| Compound | System | Functional | Remark | Electron-impact ionization rate constant (Maxwellian EEDF, Te = 2 eV) [m³/s] | Electron-impact ionization rate constant (Maxwellian EEDF, Te = 3 eV) [m³/s] | Electron-impact ionization rate constant (Maxwellian EEDF, Te = 5 eV) [m³/s] | Electron-impact ionization rate constant (Maxwellian EEDF, Te = 10 eV) [m³/s] |
|---|---|---|---|---|---|---|---|
| gaseous SiCl2(SMe2) | name: dichloro(dimethyl sulfide)silicon | binary-encounter-Bethe (BEB) theory on Hartree-Fock orbitals with an ωB97M-V threshold | not checked against measurements | 7.1e-16 | 4.8e-15 | 2.8e-14 | 1.4e-13 |
| gaseous MoCp2(OH) | name: bis(cyclopentadienyl)(hydroxo)molybdenum | binary-encounter-Bethe (BEB) theory on Hartree-Fock orbitals with an ωB97M-V threshold | not checked against measurements; Hartree-Fock's electronic state may differ from DFT's | 1.9e-15 | 9.9e-15 | 4.8e-14 | 2.1e-13 |
| gaseous [LiF]2 | name: lithium fluoride dimer | binary-encounter-Bethe (BEB) theory on Hartree-Fock orbitals with an ωB97M-V threshold | not checked against measurements; its ionization threshold is unsure | 4.6e-17 | 5.3e-16 | 4.4e-15 | 2.7e-14 |
| gaseous [LiCl]2 | name: lithium chloride dimer | binary-encounter-Bethe (BEB) theory on Hartree-Fock orbitals with an ωB97M-V threshold | not checked against measurements | 2.8e-16 | 2.5e-15 | 1.7e-14 | 8e-14 |
| gaseous PtO2 | name: platinum dioxide | binary-encounter-Bethe (BEB) theory on Hartree-Fock orbitals with an ωB97M-V threshold | not checked against measurements; its ionization threshold is unsure; Hartree-Fock's electronic state may differ from DFT's | 6e-17 | 6.7e-16 | 5.7e-15 | 3.7e-14 |
| gaseous MgCp | name: (cyclopentadienyl)magnesium | binary-encounter-Bethe (BEB) theory on Hartree-Fock orbitals with an ωB97M-V threshold | not checked against measurements | 1.9e-15 | 8.6e-15 | 3.5e-14 | 1.3e-13 |
| gaseous Sn(OAc) | name: (acetato)tin | binary-encounter-Bethe (BEB) theory on Hartree-Fock orbitals with an ωB97M-V threshold | not checked against measurements | 1.1e-15 | 5.1e-15 | 2.2e-14 | 8.6e-14 |
| gaseous Si2 | name: disilicon | binary-encounter-Bethe (BEB) theory on Hartree-Fock orbitals with an ωB97M-V threshold | not checked against measurements | 1.3e-15 | 6.8e-15 | 2.9e-14 | 1e-13 |
| gaseous MoHCl2 | name: dichlorohydridomolybdenum | binary-encounter-Bethe (BEB) theory on Hartree-Fock orbitals with an ωB97M-V threshold | not checked against measurements; Hartree-Fock's electronic state may differ from DFT's | 2.2e-16 | 2e-15 | 1.4e-14 | 7.8e-14 |
| gaseous Nb(NtBu)Cl3 | name: (tert-butylimido)trichloroniobium | binary-encounter-Bethe (BEB) theory on Hartree-Fock orbitals with an ωB97M-V threshold | not checked against measurements; Hartree-Fock's electronic state may differ from DFT's | 3.9e-16 | 3.7e-15 | 2.8e-14 | 1.6e-13 |
| gaseous RuCl(OH) | name: chloro(hydroxo)ruthenium | binary-encounter-Bethe (BEB) theory on Hartree-Fock orbitals with an ωB97M-V threshold | not checked against measurements; Hartree-Fock's electronic state may differ from DFT's | 1.8e-16 | 1.6e-15 | 1.2e-14 | 6.3e-14 |
| gaseous IrOBr | name: bromooxoiridium | binary-encounter-Bethe (BEB) theory on Hartree-Fock orbitals with an ωB97M-V threshold | not checked against measurements; Hartree-Fock's electronic state may differ from DFT's | 2.1e-16 | 1.8e-15 | 1.3e-14 | 6.7e-14 |
| gaseous Ir(iPr-amd)(CO)2 | name: dicarbonyl(N,N'-diisopropylacetamidinato)iridium | binary-encounter-Bethe (BEB) theory on Hartree-Fock orbitals with an ωB97M-V threshold | not checked against measurements; Hartree-Fock's electronic state may differ from DFT's | 9.8e-16 | 6.6e-15 | 4.1e-14 | 2.2e-13 |
| gaseous HfCp(NH2)2 | name: diamido(cyclopentadienyl)hafnium | binary-encounter-Bethe (BEB) theory on Hartree-Fock orbitals with an ωB97M-V threshold | not checked against measurements; Hartree-Fock's electronic state may differ from DFT's | 2e-15 | 9.2e-15 | 4.1e-14 | 1.7e-13 |
| gaseous Se(SiMe3) | name: (trimethylsilyl)selenium | binary-encounter-Bethe (BEB) theory on Hartree-Fock orbitals with an ωB97M-V threshold | not checked against measurements | 5.2e-16 | 3.9e-15 | 2.4e-14 | 1.2e-13 |
| gaseous SeMe(SiH3) | name: methyl(silyl)selenium | binary-encounter-Bethe (BEB) theory on Hartree-Fock orbitals with an ωB97M-V threshold | not checked against measurements | 5.2e-16 | 3.5e-15 | 2e-14 | 9.3e-14 |